Relaxed structures from a DFT study of W on C's site at the Lomer edge dislocation in C (Fd-3m)

They can include metastable forms and reference structures, such as a clean host or a free molecule. Learned potentials proposed many of the starting structures, and made any amorphous part.

The defect in the dipole's cell (C559W, charge -3, net moment 1 μB), relaxed in r2SCAN:
560
Lattice="12.608 -12.6352 -1.2587 12.6073 12.6352 1.2585 0 0 10.0687" pbc="T T T"
C 12.635 -11.263 0.002
C 14 -10.371 0.002
C 11.494 -10.324 0.007
C 12.918 -7.659 0.002
C 15.455 -7.674 -0.001
C 7.973 -7.59 0.002
C 10.438 -7.639 0.004
C 9.22 -6.756 0.003
C 11.686 -6.76 0.003
C 14.194 -6.759 0.001
C 16.757 -6.763 -0.001
C 5.486 -4.242 0.003
C 7.959 -4.243 0.003
C 10.387 -4.14 0.004
C 12.85 -4.068 0.004
C 15.403 -4.014 -0.001
C 20.634 -3.955 -0.006
C 18.047 -3.94 -0.007
C 6.722 -3.443 0.003
C 4.319 -3.312 0.003
C 9.125 -3.313 0.003
C 11.537 -3.192 0.004
C 14.033 -3.137 0.003
C 16.622 -3.051 -0.009
C 22.044 -3.071 -0.01
C 5.926 -0.853 0.002
C 7.516 -0.853 0.002
C 1.017 -0.464 0.002
C 3.516 -0.543 0.002
C 9.925 -0.543 0.003
C 12.42 -0.461 0.005
C 14.93 -0.398 0.01
C 23.717 -0.409 0.004
C 17.467 -0.257 -0.001
C 21.164 -0.28 -0.008
C 19.338 -3.075 0.06
C 22.118 -2.176 1.249
C 19.355 -2.134 1.2
C 17.683 -1.158 1.243
C 20.955 -1.184 1.233
C 12.492 -12.153 1.258
C 14.081 -9.475 1.259
C 11.578 -9.437 1.262
C 12.879 -8.555 1.261
C 15.422 -8.589 1.259
C 10.403 -8.51 1.263
C 6.723 -5.917 1.262
C 9.218 -5.908 1.262
C 11.683 -5.878 1.262
C 14.19 -5.851 1.26
C 16.753 -5.839 1.262
C 19.334 -5.832 1.256
C 5.473 -5.079 1.262
C 7.972 -5.08 1.262
C 10.428 -5.012 1.262
C 12.899 -4.964 1.261
C 15.439 -4.93 1.259
C 18.023 -4.891 1.255
C 6.722 -2.632 1.261
C 4.384 -2.444 1.261
C 9.059 -2.445 1.261
C 11.446 -2.296 1.262
C 13.945 -2.242 1.262
C 16.542 -2.163 1.256
C 5.639 -1.681 1.261
C 7.804 -1.682 1.261
C 3.33 -1.434 1.26
C 10.112 -1.434 1.261
C 12.573 -1.353 1.262
C 15.09 -1.29 1.263
C 23.563 -1.3 1.257
C 5.18 1.195 1.259
C 8.261 1.193 1.26
C 2.555 1.319 1.26
C 10.885 1.318 1.261
C 13.409 1.377 1.264
C 22.776 1.448 1.265
C 15.871 1.461 1.271
C 18.23 1.661 1.26
C 20.416 1.652 1.259
C 6.721 2.081 1.259
C 3.988 2.193 1.259
C 9.455 2.19 1.26
C 12.048 2.264 1.262
C 14.548 2.321 1.269
C 16.965 2.436 1.265
C 21.684 2.426 1.263
C 19.326 2.602 1.26
C 5.432 4.921 1.258
C 8.017 4.915 1.258
C 10.602 4.952 1.261
C 13.132 4.979 1.263
C 15.61 5.004 1.264
C 18.078 5.048 1.261
C 6.726 5.861 1.256
C 9.309 5.856 1.261
C 11.863 5.871 1.261
C 14.364 5.879 1.263
C 16.831 5.883 1.262
C 19.33 5.883 1.261
C 15.665 8.496 1.261
C 10.658 8.61 1.257
C 13.205 8.566 1.261
C 14.514 9.443 1.261
C 12.02 9.492 1.259
C 12.633 -11.265 2.515
C 13.999 -10.372 2.516
C 11.49 -10.329 2.516
C 12.918 -7.658 2.518
C 15.453 -7.677 2.519
C 7.972 -7.591 2.525
C 10.437 -7.64 2.52
C 9.219 -6.757 2.522
C 11.686 -6.761 2.519
C 14.193 -6.76 2.518
C 16.752 -6.767 2.518
C 5.485 -4.242 2.52
C 7.96 -4.242 2.52
C 10.39 -4.14 2.52
C 12.854 -4.067 2.52
C 15.403 -4.018 2.519
C 20.664 -3.966 2.509
C 18.016 -3.949 2.513
C 6.722 -3.442 2.519
C 4.317 -3.312 2.519
C 9.127 -3.313 2.519
C 11.542 -3.191 2.52
C 14.043 -3.138 2.52
C 16.63 -3.066 2.518
C 22.041 -3.083 2.508
C 19.341 -2.969 2.511
C 5.925 -0.852 2.518
C 7.517 -0.853 2.519
C 1.007 -0.467 2.517
C 3.511 -0.543 2.518
C 9.93 -0.544 2.519
C 12.433 -0.464 2.52
C 14.958 -0.408 2.521
C 23.694 -0.418 2.515
C 17.565 -0.307 2.521
C 21.08 -0.323 2.504
C 5.01 0.314 2.518
C 8.432 0.313 2.518
C 2.412 0.431 2.517
C 11.028 0.431 2.519
C 13.552 0.488 2.521
C 16.054 0.571 2.525
C 22.589 0.554 2.517
C 18.51 0.833 2.522
C 20.131 0.823 2.52
C 6.722 3.009 2.517
C 4.052 3.1 2.517
C 9.391 3.096 2.518
C 11.968 3.159 2.519
C 14.466 3.208 2.521
C 16.907 3.299 2.523
C 21.744 3.289 2.522
C 19.327 3.409 2.524
C 5.413 3.985 2.516
C 8.033 3.98 2.517
C 10.634 4.039 2.518
C 13.17 4.083 2.519
C 15.642 4.133 2.521
C 18.088 4.214 2.523
C 20.568 4.21 2.523
C 16.834 6.73 2.521
C 9.309 6.784 2.519
C 11.867 6.779 2.517
C 14.37 6.76 2.519
C 15.625 7.626 2.52
C 8.04 7.736 2.512
C 10.621 7.695 2.514
C 13.156 7.67 2.518
C 14.604 10.339 2.518
C 12.106 10.388 2.517
C 13.475 11.28 2.518
C 12.501 -12.153 3.772
C 14.083 -9.476 3.775
C 11.583 -9.434 3.773
C 12.88 -8.554 3.774
C 15.42 -8.592 3.775
C 10.405 -8.511 3.778
C 6.723 -5.916 3.78
C 9.219 -5.907 3.779
C 11.683 -5.878 3.778
C 14.189 -5.852 3.777
C 16.754 -5.835 3.776
C 19.339 -5.833 3.772
C 5.473 -5.079 3.778
C 7.972 -5.08 3.779
C 10.428 -5.011 3.778
C 12.899 -4.964 3.777
C 15.439 -4.928 3.779
C 18.036 -4.877 3.775
C 6.722 -2.632 3.777
C 4.384 -2.444 3.777
C 9.059 -2.445 3.777
C 11.447 -2.296 3.777
C 13.949 -2.243 3.778
C 16.554 -2.167 3.783
C 22.118 -2.187 3.767
C 19.363 -2.07 3.771
C 5.639 -1.681 3.777
C 7.804 -1.681 3.777
C 3.329 -1.434 3.776
C 10.113 -1.434 3.777
C 12.575 -1.352 3.777
C 15.097 -1.289 3.779
C 23.557 -1.304 3.77
C 17.713 -1.162 3.803
C 20.927 -1.193 3.767
C 5.18 1.194 3.776
C 8.262 1.193 3.776
C 2.553 1.318 3.775
C 10.886 1.318 3.776
C 13.41 1.377 3.776
C 22.765 1.436 3.774
C 15.871 1.459 3.776
C 20.413 1.641 3.79
C 18.228 1.656 3.789
C 6.721 2.081 3.775
C 3.987 2.192 3.775
C 9.455 2.189 3.776
C 12.049 2.263 3.776
C 14.548 2.32 3.774
C 16.965 2.434 3.782
C 21.679 2.419 3.782
C 19.325 2.595 3.789
C 5.43 4.919 3.775
C 8.018 4.914 3.774
C 10.604 4.95 3.774
C 13.133 4.978 3.775
C 15.611 5.002 3.778
C 18.078 5.047 3.783
C 6.725 5.863 3.772
C 9.311 5.854 3.772
C 11.864 5.87 3.773
C 14.365 5.878 3.776
C 16.832 5.882 3.78
C 19.329 5.882 3.781
C 15.663 8.497 3.777
C 10.66 8.605 3.77
C 13.202 8.566 3.775
C 14.51 9.443 3.776
C 12.013 9.491 3.773
C 12.648 -11.262 5.031
C 14.005 -10.372 5.033
C 11.507 -10.32 5.025
C 12.917 -7.66 5.035
C 15.453 -7.677 5.032
C 7.973 -7.591 5.04
C 10.439 -7.64 5.037
C 9.22 -6.756 5.038
C 11.686 -6.761 5.036
C 14.192 -6.761 5.035
C 16.753 -6.768 5.032
C 5.486 -4.242 5.036
C 7.959 -4.242 5.036
C 10.388 -4.14 5.036
C 12.85 -4.067 5.035
C 15.4 -4.013 5.039
C 20.694 -3.997 5.009
C 18.025 -3.946 5.04
C 6.722 -3.442 5.036
C 4.319 -3.312 5.035
C 9.126 -3.313 5.036
C 11.538 -3.191 5.036
C 14.033 -3.136 5.037
C 22.077 -3.096 5.022
C 16.62 -3.047 5.05
C 19.402 -3 4.998
C 5.926 -0.853 5.035
C 7.516 -0.853 5.035
C 1.015 -0.466 5.032
C 3.515 -0.543 5.034
C 9.925 -0.543 5.035
C 12.421 -0.461 5.035
C 14.933 -0.399 5.034
C 23.713 -0.418 5.028
C 21.118 -0.326 5.031
C 5.011 0.313 5.034
C 8.43 0.312 5.035
C 2.415 0.431 5.033
C 11.023 0.432 5.034
C 13.54 0.491 5.034
C 16.025 0.59 5.023
C 22.607 0.556 5.026
C 6.722 3.007 5.033
C 4.053 3.099 5.034
C 9.391 3.095 5.033
C 11.965 3.16 5.033
C 14.456 3.214 5.03
C 16.897 3.301 5.039
C 21.748 3.286 5.04
C 5.413 3.983 5.033
C 8.033 3.979 5.032
C 10.634 4.037 5.032
C 13.166 4.085 5.031
C 15.637 4.136 5.034
C 18.087 4.207 5.045
C 20.567 4.203 5.045
C 16.833 6.73 5.037
C 9.316 6.778 5.025
C 11.871 6.774 5.03
C 14.371 6.758 5.034
C 15.625 7.626 5.035
C 8.05 7.726 5.021
C 10.629 7.689 5.027
C 13.158 7.668 5.032
C 14.604 10.338 5.033
C 12.104 10.385 5.03
C 13.473 11.279 5.032
C 17.489 -0.269 5.072
C 18.488 0.828 5.059
C 20.13 0.801 5.06
C 19.326 3.391 5.056
C 12.535 -12.155 6.293
C 14.084 -9.475 6.293
C 11.583 -9.435 6.293
C 12.881 -8.555 6.294
C 15.423 -8.59 6.293
C 10.407 -8.51 6.295
C 6.723 -5.916 6.296
C 9.219 -5.907 6.295
C 11.682 -5.878 6.295
C 14.189 -5.851 6.294
C 16.754 -5.84 6.285
C 19.345 -5.844 6.285
C 5.473 -5.079 6.295
C 7.972 -5.08 6.295
C 10.427 -5.011 6.295
C 12.897 -4.964 6.294
C 15.438 -4.928 6.294
C 18.032 -4.897 6.283
C 6.721 -2.633 6.294
C 4.388 -2.445 6.294
C 9.054 -2.446 6.294
C 11.431 -2.296 6.294
C 19.648 -2.289 6.263
C 13.907 -2.236 6.293
C 22.217 -2.191 6.285
C 16.463 -2.122 6.311
C 5.64 -1.682 6.294
C 7.801 -1.682 6.294
C 3.337 -1.434 6.293
C 10.103 -1.434 6.294
C 12.549 -1.351 6.294
C 15.03 -1.286 6.295
C 23.616 -1.307 6.287
C 21.114 -1.208 6.276
C 5.182 1.194 6.293
C 8.258 1.193 6.293
C 2.56 1.319 6.292
C 10.877 1.32 6.293
C 13.388 1.384 6.291
C 15.817 1.491 6.286
C 22.807 1.456 6.28
C 18.196 1.643 6.321
C 20.43 1.616 6.323
C 6.721 2.08 6.292
C 3.989 2.192 6.292
C 9.452 2.189 6.292
C 12.04 2.266 6.292
C 14.525 2.334 6.283
C 16.941 2.443 6.294
C 21.693 2.418 6.294
C 19.322 2.562 6.329
C 5.431 4.918 6.29
C 8.02 4.911 6.289
C 10.605 4.949 6.289
C 13.133 4.977 6.292
C 15.609 5.003 6.295
C 18.076 5.048 6.299
C 6.729 5.858 6.289
C 9.314 5.85 6.286
C 11.865 5.869 6.291
C 14.365 5.878 6.293
C 16.83 5.883 6.296
C 19.329 5.882 6.297
C 15.666 8.496 6.293
C 10.678 8.597 6.283
C 13.21 8.563 6.29
C 14.516 9.442 6.292
C 12.027 9.487 6.288
C 17.436 -1.005 6.381
C 19.45 -3.172 7.437
C 16.757 -6.764 7.549
C 18.066 -3.964 7.519
C 16.603 -3.04 7.549
C 23.796 -0.405 7.547
C 22.728 0.577 7.527
C 9.321 6.771 7.541
C 8.066 7.705 7.542
C 10.632 7.69 7.548
C 12.141 10.384 7.546
C 13.494 11.278 7.549
C 12.649 -11.261 7.554
C 14.005 -10.371 7.553
C 11.506 -10.322 7.557
C 12.918 -7.659 7.553
C 15.455 -7.674 7.551
C 7.974 -7.59 7.553
C 10.439 -7.639 7.554
C 9.221 -6.756 7.554
C 11.687 -6.76 7.554
C 14.194 -6.759 7.553
C 5.486 -4.242 7.554
C 7.959 -4.243 7.554
C 10.386 -4.14 7.554
C 12.845 -4.067 7.554
C 15.398 -4.013 7.552
C 20.691 -4.02 7.56
C 6.722 -3.443 7.554
C 4.32 -3.312 7.553
C 9.124 -3.313 7.554
C 11.533 -3.19 7.554
C 14.023 -3.133 7.554
C 22.085 -3.085 7.556
C 5.927 -0.854 7.553
C 7.514 -0.854 7.553
C 1.043 -0.463 7.552
C 3.524 -0.542 7.552
C 9.914 -0.542 7.553
C 12.386 -0.456 7.554
C 14.829 -0.376 7.557
C 21.432 -0.216 7.564
C 17.114 -0.12 7.566
C 5.013 0.312 7.552
C 8.426 0.312 7.553
C 2.426 0.43 7.552
C 11.009 0.432 7.553
C 13.495 0.49 7.555
C 15.86 0.647 7.56
C 18.206 0.809 7.572
C 20.386 0.765 7.579
C 6.722 3.007 7.551
C 4.054 3.099 7.551
C 9.39 3.096 7.551
C 11.963 3.161 7.553
C 14.455 3.215 7.555
C 16.895 3.305 7.557
C 21.751 3.288 7.555
C 19.326 3.398 7.558
C 5.414 3.983 7.55
C 8.033 3.979 7.55
C 10.631 4.04 7.551
C 13.165 4.086 7.553
C 15.635 4.138 7.555
C 18.084 4.211 7.556
C 20.569 4.205 7.555
C 16.833 6.731 7.554
C 11.873 6.775 7.55
C 14.372 6.759 7.552
C 15.626 7.626 7.553
C 13.16 7.668 7.551
C 14.617 10.338 7.55
W 19.26 -1.063 7.73
C 12.504 -12.151 8.813
C 14.084 -9.474 8.812
C 11.583 -9.434 8.815
C 12.881 -8.554 8.813
C 15.423 -8.588 8.811
C 10.408 -8.507 8.815
C 6.723 -5.916 8.813
C 9.219 -5.907 8.813
C 11.683 -5.878 8.813
C 14.191 -5.851 8.811
C 16.763 -5.829 8.806
C 19.343 -5.836 8.807
C 5.473 -5.079 8.813
C 7.972 -5.08 8.813
C 10.427 -5.011 8.813
C 12.898 -4.963 8.812
C 15.441 -4.926 8.809
C 18.051 -4.877 8.799
C 6.721 -2.633 8.813
C 4.388 -2.445 8.812
C 9.054 -2.446 8.813
C 11.432 -2.296 8.814
C 13.908 -2.237 8.816
C 22.181 -2.157 8.808
C 16.466 -2.133 8.806
C 5.64 -1.682 8.812
C 7.801 -1.682 8.812
C 3.337 -1.434 8.812
C 10.103 -1.434 8.813
C 12.549 -1.351 8.814
C 15.031 -1.287 8.815
C 23.612 -1.303 8.811
C 21.17 -1.058 8.787
C 17.434 -1.01 8.768
C 5.182 1.194 8.811
C 8.258 1.193 8.811
C 2.561 1.319 8.811
C 10.876 1.32 8.813
C 13.387 1.385 8.818
C 15.814 1.495 8.83
C 22.805 1.456 8.815
C 20.439 1.631 8.807
C 18.192 1.653 8.807
C 6.721 2.08 8.811
C 3.99 2.192 8.811
C 9.452 2.19 8.812
C 12.039 2.266 8.815
C 14.523 2.336 8.829
C 16.938 2.449 8.825
C 21.699 2.427 8.818
C 19.322 2.568 8.79
C 5.433 4.919 8.808
C 8.019 4.913 8.809
C 10.603 4.952 8.811
C 13.133 4.978 8.813
C 15.608 5.004 8.815
C 18.076 5.049 8.813
C 6.73 5.857 8.807
C 9.31 5.855 8.81
C 11.864 5.871 8.812
C 14.364 5.879 8.813
C 16.83 5.883 8.813
C 19.329 5.883 8.813
C 15.667 8.496 8.812
C 10.679 8.603 8.812
C 13.213 8.565 8.811
C 14.519 9.443 8.811
C 12.035 9.491 8.81
C 5.011 0.313 10.07
C 8.43 0.313 10.071
C 2.417 0.432 10.07
C 11.022 0.432 10.072
C 13.538 0.491 10.075
C 16.021 0.594 10.093
C 22.618 0.576 10.088
C 18.485 0.833 10.066
C 20.15 0.821 10.067
C 6.722 3.009 10.069
C 4.054 3.1 10.069
C 9.39 3.097 10.07
C 11.964 3.162 10.073
C 14.455 3.216 10.08
C 16.895 3.306 10.077
C 21.753 3.292 10.072
C 19.327 3.397 10.06
C 5.414 3.984 10.068
C 8.033 3.98 10.069
C 10.631 4.04 10.071
C 13.165 4.087 10.076
C 15.636 4.139 10.077
C 18.086 4.21 10.068
C 20.568 4.206 10.067
C 16.833 6.731 10.072
C 9.313 6.781 10.075
C 11.87 6.777 10.071
C 14.371 6.759 10.072
C 15.626 7.626 10.071
C 8.05 7.719 10.073
C 10.627 7.693 10.071
C 13.159 7.669 10.071
C 14.617 10.339 10.071
C 12.138 10.39 10.071
C 13.494 11.28 10.07
